DFT results

[HSE06-D3(BJ)//r2SCAN+rVV10] a-Si3N4 surface at coverages of 4.3 nm⁻² for NH2 and 4.3 nm⁻² for NH, etch step (*N)3SiF + HF(g) + NH3(g) → (*N)2SiF2 + *NH + NH3(g) (HF breaking the Si-N back bond, with NH3 as the proton's relay), at the Si atom initially bonded to one F (1.61 Å) and three N (1.74, 1.74, 1.75 Å), 1.74 Å bond cleaved, 1.16 nm² surface cell (remark: not checked against measurements; one patch of a glass that a learned potential made; one site of one small amorphous model; the surface is metastable, as it has a lower form): total binding energy of the two coadsorbed reactants relative to the free molecules and surface (negative if bound) = -1.42 eV
[r2SCAN+rVV10] LaScO3 with the perovskite structure, biaxially strained (001) film, ε = -3%, space group P21/m, pseudo-cubic frame with a ≤ b (remark: not checked against measurements): cell parameter a = 3.920 angstrom, lattice constant b = 3.920 angstrom, cell parameter along the c axis = 4.151 angstrom, volume per f.u. = 63.78 Å³, average bond angle at the anions bridging octahedra = 148.8 °, max. cell-angle deviation from 90° = 0.8 °
[r2SCAN+rVV10] Gd-substituted m-phase Hf0.25Zr0.75O2 (P21/c) with a Gd cation fraction of 12.5% and a compensating O-vacancy fraction of 3.12%, σ = 0, single SQS configuration, Zr21Hf7Gd4O62: average effective coordination number of Gd = 6.7, mean Gd bond length = 2.311 angstrom, average effective coordination number of Zr = 6.5, mean Zr bond length = 2.136 angstrom, average effective coordination number of Hf = 6.5, mean Hf bond length = 2.122 angstrom
[CCSD(T)//ωB97X-D3(BJ)] the gas-phase dissociative electron attachment e⁻ + RuCl2Br → RuClBr⁻ + Cl (remark: not checked against measurements): 0 K thermochemical limit for the reaction = -0.29 eV
[r2SCAN ΔSCF on r2SCAN+rVV10 geometries] TiN(111) with a mixed O/OH termination (O:OH = 2:1) filling all sites of the next N layer, N atom (in H5N2, which has no bond to the surface; bonded to 3 H and N; donating 2 H bonds to O) of reacted N2H4 (turned into H5N2 (with H from the slab, with no bond to the surface)), adsorbate coverage of 1.08 per nm² (remark: its lab check passed, but had no case like this; an idealized termination; other products may be lower; a charge-transfer final state, so the main line may lie higher): BE(N 1s) relative to the Fermi edge with single-line experimental calibration = 403.03 eV, binding energy offset of the nitrogen 1s photoemission peak from the substrate's own peak = 5.82 eV, final-state contribution to the N 1s core-level shift relative to the substrate peak = 2.33 eV
[optB88-vdW//rev-vdW-DF2] CH3C(CH2)N adsorbed on Ni/Si-terminated NiSi(111) (remark: the same calculation in rev-vdW-DF2 missed its lab check): formation energy (gas-phase references: CH4, NH3, H2) = 1.66 eV
[hybrid DFT (HSE06)] oxygen vacancy in amorphous In–Ga–O (In:Ga = 1:2), model 2 (180 atoms/cell) (remark: a learned potential made the glass; not checked against measurements; corrected for the glass's own relaxation): long-range migration barrier from the lowest-energy site, charge state +2 = 1.56 eV
[hybrid DFT (HSE06)] bixbyite indium(III) oxide, Ag_In, at the 24d position, 6 × O at ⟨d⟩ = 2.19 Å (remark: a charge may not be stable; the carriers may be the host's own): max. stable charge state q = 2 e
[rev-vdW-DF2] BHCl2 adsorbed on the Rh(111) surface: ΔE_ZPE,ads = -0.03 eV, net atoms-in-molecules (AIM) charge of the adsorbate = -0.22 e, ΔΦ_ads at an area of 1.01 nm² per adsorbate = -0.21 eV, highest harmonic wavenumber of the adsorbate = 1709 cm-1
[transition-state theory on ωB97M-V//r2SCAN+rVV10] fluorine-terminated m-HfO2(-111) with a F surface density of 18.3 nm⁻², ligand transfer F* + Ga(CH3)3 → CH3* + GaF(CH3)2, which hands CH3 to a top Hf atom (originally bonded to 5 F and 3 O), 1.31 nm^2 surface supercell (remark: r2SCAN+rVV10 missed its lab check on barriers; a lower path may exist; the products lie above the transition state; the starting site has a lower form; the surface is metastable, as it has a lower form): common logarithm of the reaction frequency per free site in s⁻¹ at 150 °C, gas supplied at 1 Torr = -3.2, common logarithm of the reaction frequency per free site in s⁻¹ at 250 °C, gas supplied at 1 Torr = -2.7, common logarithm of the reaction frequency per free site in s⁻¹ at 350 °C, gas supplied at 1 Torr = -2.4, log10 k (k in s⁻¹) at 150 °C, starting from the adsorbed state = 2.4, log10 k (k in s⁻¹) at 250 °C, starting from the adsorbed state = 4.0, log10 k (k in s⁻¹) at 350 °C, starting from the adsorbed state = 5.2
[one-shot HSE06 on r2SCAN+rVV10 orbitals and geometries] unsupported w-GaN(0001) film (P6_3mc, 2 cation layers), 3 each of F⁻ and H⁺ adsorbed on the positive and negative surfaces, respectively, per 2×2 cell of 35 Å² (remark: not checked against measurements; rough, as the bare film leaves this phase): reaction energy relative to the bare film per pair of charges added to the surfaces, with uptake of HF (negative if favorable) = -1.564 eV
[r2SCAN+rVV10] zb-Al0.75Sc0.25N with 6.25% of the cations replaced by Be and 2.08% of the N sites left vacant for charge compensation, σ = 0, single SQS configuration, Al33Sc12Be3N47: Bader charge of Al (average) = 2.48 e, Bader charge of Sc (average) = 1.85 e, Bader charge of Be (average) = 1.71 e, Bader charge of N (average) = -2.33 e
[LAK on r2SCAN geometries] amorphous indium gallium oxide with an atomic In:Ga ratio of 3:1, O atom (bonded to 1 In and 2 Ga; 1.83 Å from the defect) at interstitial H (charge -1; as a hydroxyl; nearest metals In at 2.7 Å, In at 2.7 Å, In at 2.7 Å, Ga at 2.8 Å and In at 3.2 Å) (remark: such values missed their lab check; a learned potential made the glass; metals trap two of the electrons, and in HSE06 such forms are almost never as stable as charge +1; includes a lasting rearrangement of the glass): ¹⁷O quadrupole coupling constant (C_Q) = 3.90 MHz
[DFT (PBEsol)] rutile TiO2 supercell (16 formula units) containing 1 oxygen vacancy and 2 Bi substituting for Ti, lowest-energy configuration found, relaxed to zero stress, space group Cm, parent rutile axes with a ≤ b (remark: the same calculation in r2SCAN+rVV10 missed its lab check; the rutile cell can't hold a distortion that may lower it; the cell is polar, so this may be a frozen ferroelectric's response; undoped rutile TiO2 comes out much too soft): soft-mode frequency ωs in the a direction = 38 cm-1, soft-mode frequency (E ∥ b) = 38 cm-1, soft-mode frequency along the c axis = 53 cm-1, fraction of the a-axis ionic permittivity due to the soft mode = 0.15, relative contribution of the soft mode to the lattice dielectric constant along b = 0.15, soft-mode fraction of the ionic dielectric constant along c = 0.35
[rev-vdW-DF2] *MoO2Br2 → *MoO2Br + *Br on Mo(110) predosed with oxygen to 10.7 atoms nm⁻², cell cross-section 1.12 nm^2 (remark: this method puts whole depositions too far uphill; the layer rearranges into a higher form than its reference, and a lower one may exist; it may split as it lands; the layer has a lower arrangement that the search missed): ΔrE for separately adsorbed species = -0.59 eV
[r2SCAN on HSE06 geometries] α-quartz silicon dioxide, nearest-neighbor Cu_i–C_Si pair, charge +2, spin 1/2, about C1 symmetry, nucleus: O with 2 Si at 1.63 to 1.65 Å, 2.41 Å from the atom with the most spin (remark: in a test radical the isotropic part was over 25% off the all-electron value): ¹⁷O hyperfine coupling (Axx + Ayy + Azz)/3 = -18.3 MHz, uniaxial hyperfine constant b of the oxygen-17 nucleus (A∥ = a + 2b) = -6.18 MHz
[r2SCAN-D4/SMD//B3LYP-D4] wet-etch reaction in which liquid water breaks the Ge-Ge bond of germanium modeled as a Ge(GeH3)F2-GeH3 cluster, adduct-free direct route in pure H₂O, 3 explicit waters in addition to the reactants (remark: this method missed its lab check): relative Gibbs energy of the pre-reactive complex (25 °C, separated reactants as zero) = 20.6 kJ mol⁻¹, first-step activation free energy measured from the separated reactants (Ge–O formation with Ge–Ge scission and H transfer, 25 °C) = 133.4 kJ mol⁻¹, G_rel of the intermediate after bond scission and attachment of a new group to the center (25 °C, reference: separated reactants) = 121.2 kJ mol⁻¹, Gibbs free energy of the product complex relative to the separated reactants at 25 °C = 6.3 kJ mol⁻¹
[ωB97X-D3(BJ)] gaseous HNEt2, name: diethylamine: minimum C-H bond length = 1.101 angstrom, largest bond distance r(C–H) = 1.112 angstrom, C–C bond length = 1.523 angstrom, R_C–N = 1.457 angstrom, R_N–H = 1.015 angstrom
[a collision-limit estimate on ωB97M-V//PBE0-D3(BJ)] the gas-phase reaction GeH2(thf) → GeH2 + THF, thf: tetrahydrofuran (remark: not checked against measurements): upper-limit estimate of log10(k∞ / s⁻¹) at T = 200 °C = 8.7, upper-limit estimate of log10(k∞ / s⁻¹) at T = 300 °C = 10.1, upper-limit estimate of log10(k∞ / s⁻¹) at T = 400 °C = 11.0
[r2SCAN+rVV10] B3 aluminum antimonide, Ru_Al: Q_Bader(Ru), q = +1 = -0.20 e, Q_Bader(Ru), q = 0 = -0.21 e
[RPBE//rev-vdW-DF2] the reaction SiHCl* → SiH* + Cl* on Ru(0001) (remark: not checked against measurements): ΔrE for separately adsorbed species = -0.15 eV
[r2SCAN-D4/SMD//B3LYP-D4] the aqueous cleavage of the Si-O bond of SiH(SiH3)2-OH (a cluster model of silicon) by F⁻, 3 further explicit waters, etchant at 1 mol/L, associative path (remark: this method missed its lab check; the change with temperature is unreliable): log10(k_Eyring/s⁻¹) per bond at 80 °C with 1 mol/L etchant = 0.0
[DFT (PBEsol)] clean Si(111)-2×2 with adatoms, band of the twist of SiH2 bonded to two Si (mixed with the rock of SiH3 bonded to Si; one mode per cell) at the reacting site after the step Si2H6(g) → Si2H5* + H* (at an adatom and the nearest rest atom (bare Si and bare Si)), supercell cross-section 1.5 nm² (remark: the product may have lower forms): wave number (harmonic) = 638 cm-1
[DFT (r2SCAN)] the Al-rich antiphase boundary on (1 1 1) with displacement vector 1/2[1 -1 1] in CsCl-type NiAl: excess volume per area (against the perfect crystal with as many atoms) = 0.24 Å, d_min(Al-Al) = 2.63 angstrom, minimum Al-Ni internuclear distance = 2.40 angstrom, d_min(Ni-Ni) = 2.57 angstrom